Simulation summary

Within LAK on r2SCAN geometries, an In atom (bonded to 5 O; to 6 O without the defect; 2.22 Å from the defect) at an O vacancy (charge +2; the missing O was bonded to 1 In, 1 Ga and 2 Zn; nearest metals In at 2.2 Å, Ga at 2.4 Å, Zn at 2.4 Å, Zn at 2.5 Å and In at 3.6 Å) in amorphous phase of InGaZnO₄ (270 K/ps quench) (remark: such values missed their lab check, which had only other elements; a learned potential made the glass; the sign means little, as η is near 1) is found to have a ¹¹⁵In NQCC (C_Q) of -195 MHz.